First-principles data

DFT (r2SCAN) predicts that NaLiTiCrSe4 (space group P2/m) (1 + 1 superlattice) has a mean separation ⟨d⟩ between sodium and its 6 closest neighbors of 2.877 angstrom and a mean separation ⟨d⟩ between lithium and its 6 closest neighbors of 2.815 angstrom.